Simulation summary

## MoWNi4Si6 (space group Pm)
WC results
remark: doubtful: it includes the strain energy of another functional's geometry
excess enthalpy over a mechanical mixture of Pmc21 MoNi2Si3 and Pmc21 WNi2Si3: -0.151 meV/atom